Simulation summary

crystal & space group & case & theory & remark & energy of formation [eV] \\
\hline
GaP & I-4m2 & neutral P interstitial, under +1.2% of biaxial strain in the (001) plane, 32-atom cell, P-rich & DFT (LDA) & doubtful: it includes the strain energy of another functional's geometry & 3.14 \\